AgCuAuInBi2 (Pm), (2+2) SL; PBEsol; formation energy 0.04 eV/atom
Sc3TiNiPt (Pmma), (2+2) SL; PBEsol; formation energy -0.52 eV/atom
Cs3RbSn4Bi2Sb2 (Cm), (1+1) SL; PBEsol; formation energy -0.32 eV/atom
InBiTe2 (R-3m); PBEsol; bulk modulus K 38 GPa
montroydite (HgO) (Pnma); mBEEF; strong-absorption onset (α = 10 μm⁻¹) 2.814 eV; power reflection coefficient at 589 nm 21.50 %; refractive index at 589 nm 2.707; imaginary refractive index (589 nm) 0.230; refractive index at 193 nm 1.818; imaginary refractive index (193 nm) 1.133 [observed: refractive index = 2.5 (montroydite, at 589 nm)]
LaCoIn2Bi (P4/mmm); r2SCAN; stiffness matrix element C33 106.7 GPa; stiffness matrix element C44 22.37 GPa; isotropic Poisson ratio (VRH) 0.335; vL (polycrystal) 3.477 km s⁻¹; S-wave velocity of the polycrystalline material 1.734 km s⁻¹; ΘD (elastic) 196.4 K
Y2AlSn2 (Immm); MS0; electronic density of states near the Fermi level (within about 0.4 eV) 0.499 states/eV per atom
NiPtAuZn (P4/mmm), (1+1) SL; PET-OMat-S (machine-learned potential); formation energy -0.23 eV/atom
Sr4BiSbBr2 (P2_1/m), (2+2) SL; r2SCAN; formation energy -1.70 eV/atom
Ag2In2SeSTe2 (R3m), (2+2) SL; MS-PBEl (remark: doubtful: it includes the strain energy of another functional's geometry); formation energy -0.23 eV/atom
HfTiGe2O8 (I-4), (1+1) SL; PBEsol (remark: doubtful); conduction-band effective mass 5.56 m₀
Ca2Pt2Cd (Immm); r2SCAN; formation energy -0.89 eV/atom
fluorite-type nickel disilicide; r2SCAN; bulk modulus K 163 GPa
CrMoP2 (P-3m1), (1+1) SL; r2SCAN-L; calculated electronic band gap 0.00 eV
Nb2Co2SiGe (P2_1/m), (2+2) SL; PBEsol; atomic volume 13.4 Å³/atom
ZrSnSe2S2 (P-4), (2+2) SL; PBEsol; bulk modulus K 12 GPa
Cr3Au (Pm-3n); WC (remark: doubtful: it includes the strain energy of another functional's geometry); formation energy 0.32 eV/atom
MgCo2Zn3SnSi (P3m1), 2 + 2 superlattice; vdW-DF2; electronic density of states near the Fermi level (within about 0.4 eV) 0.395 states/eV per atom
hexagonal close-packed palladium; N12; electronic density of states near the Fermi level (within about 0.4 eV) 1.968 states/eV per atom
TaTiSi (P4/nbm), (2+2) SL; HSE06; electronic density of states near the Fermi level (within about 0.4 eV) 0.421 states/eV per atom
Mg2SnGeO6 (C2/m), (1+1) SL; MACE-MPA-0+D3(BJ) (machine-learned potential); formation energy -2.23 eV/atom
Ca2AgO3 (C2/m); r2SCAN; calculated electronic band gap 0.00 eV
WSTe, nanosheet, bilayer, parallel stacking, S over Te; LDA (remark: doubtful); electron affinity (EA) 3.28 eV
MnIr2Co (P4/mmm); HSE06; electronic density of states near the Fermi level (within about 0.4 eV) 0.623 states/eV per atom; DOS spin polarization near EF 15.06 %; largest atomic spin magnetic moment 3.642 Bohr magnetons
TiCo2Rh (P4/mmm); HSE06; electronic density of states near the Fermi level (within about 0.4 eV) 0.537 states/eV per atom
HgCdSSe (R3m); MACE-MPA-0 (machine-learned potential); shear modulus (VRH average) 13.09 GPa; aggregate Young's modulus Y (VRH) 35.68 GPa; stiffness matrix element C11 65.35 GPa; stiffness matrix element C12 33.34 GPa; stiffness matrix element C13 29.89 GPa; stiffness matrix element C33 72.92 GPa
LaAuO2 (P2/c); HSE06; atomic volume 18.3 Å³/atom
YCu3P2 (P-3m1); SCAN+rVV10; electronic density of states near the Fermi level (within about 0.4 eV) 0.087 states/eV per atom
TaSeS (Cm); r2SCAN+rVV10; calculated electronic band gap 0.00 eV [observed: TaSeS (1T, P-3m1): band gap = 0 eV (a metal, no gap)]
Ni2Pd2Si (Cmmm), 1 + 1 superlattice; PBEsol; formation energy -0.30 eV/atom
CoNiCuAl3 (Pmmm), (1+1) SL; r2SCAN (remark: doubtful: it includes the strain energy of another functional's geometry); formation energy -0.50 eV/atom
ordered Hf0.5Ti0.5S2 (P-6m2), (1+1) SL; r2SCAN+D3(BJ); volumetric mass density 4.734 g/cc; average nearest-neighbor distance 2.498 Å; a 3.431 Å; average distance between Ti and its 6 nearest neighbours 2.468 Å; average distance between Hf and its 6 nearest neighbours 2.528 Å